Within HSE06+D3(BJ), Sb4SeO7 (P-1) is found to have a calculated band gap of 0.71 eV.

Within r2SCAN, Zr6CAs (R-3) is found to have a volume of 20.3 Å³ per atom.

Within PET-OMat-S (machine-learned potential), Mn5Fe (Cmmm) is found to have a lowest ω$_{opt}$(Γ) (< 0 if imaginary) of 159.2 1/cm.

Within PET-OMAD-S (machine-learned potential), ordered Mg$_{0.5}$Cd$_{0.5}$Se (R$\bar{3}$m) is found to have an E − E(P$\bar{6}$m2) of -20.94 meV/atom.

WO$_3$ (Pbcn) (-1% (001) biaxial strain) was studied in HSE06 (remark: doubtful: the result may have an error that comes from the set-up or the analysis), where its average electron effective mass equals 0.41 m₀. Measurements on unstrained WO3 (P21/c) find an electron mass of 0.9 m_e (298 K, approximate value).

Within r²SCAN+rVV10, ordered Ga$_{0.5}$Sc$_{0.5}$N (P$\bar{3}$m1) is found to have a C$_{33}$ of 297.3 GPa, a C$_{44}$ of 138.6 GPa, a polycrystalline Poisson's ratio ν (Hill average) of 0.319, a polycrystalline longitudinal sound velocity of 7.591 km s⁻¹, a S-wave velocity of the polycrystalline material of 3.913 km s⁻¹ and an elastic Debye temperature θ$_D$ of 567.0 K.

Mg3WPt12 (P4/mmm) was studied in EAM (force field), where its volume equals 15.7 Å³ per atom.

Within r2SCAN, LaMnNP (P4/nmm) (ferromagnetic) is found to have a N(E) within ~0.4 eV of E$_F$ of 0.193 states/eV per atom, a spin polarisation near the Fermi level of 12.60 % and a highest spin moment of any atom of 1.992 μ_B.

Cs2AgCuBr6 (I4/mmm) (+1% biaxial strain in the (001) plane) was studied in r2SCAN, where its a equals 7.576 Å, its c equals 11.34 Å, its mass density equals 4.677 g cm⁻³, its mean NN distance equals 2.712 Å, its shortest Cs–neighbor distance in the first coordination shell equals 3.801 Å and its maximum first-shell bond length around cesium equals 3.911 Å.

Within MACE-MPA-0 (machine-learned potential), NiPd$_2$Sn$_4$ (Cm) (-1.5% (010) biaxial strain) is found to have a volume of 20.1 Å³ per atom.

TlInSn2Bi2 (Cm) was studied in PET-OMAD-S (machine-learned potential), where its volume equals 28.2 Å³ per atom.

tetragonal MoB was studied in HSE06, where its N(E) within ~0.2 eV of E$_F$ equals 0.270 states/eV per atom.

GdPt3Ge (P4mm) was studied in HSE06 (remark: without LO-TO splitting), where its top zone-centre optical mode equals 300 1/cm.

SnPbGe4Si10 (Amm2) (+0.75% biaxial strain in the (010) plane) was studied in evGW@r²SCAN, where its calculated band gap equals 0.74 eV.

Within rSCAN, tetragonal BaAuPdGe2 (#119) (remark: doubtful: it includes the strain energy of another functional's geometry) is found to have a ΔE$_f$ of -0.57 eV atom⁻¹.

Within rMS-RPBEl, Pt$_7$Cu (Fm$\bar{3}$m) is found to have a N(E) within ~0.2 eV of E$_F$ of 1.124 states/eV per atom.